DFT results

| Formula | Case | Theory | Remark | Initial-state part of the C 1s shift (relative to C bonded to 3 C in gaseous benzaldehyde) [eV] |
|---|---|---|---|---|
| hydroxylated alpha-phase Al$_2$O$_3$ (0001) with 15.3 × 10¹⁴ bridging OH groups per cm² | C atom (in a molecule with no bond to the surface; bonded to 3 C) of intact adsorbed benzaldehyde, adsorbate coverage of 0.73 per nm² | r2SCAN ΔSCF on r2SCAN+rVV10 geometries | not checked against measurements | -0.15 |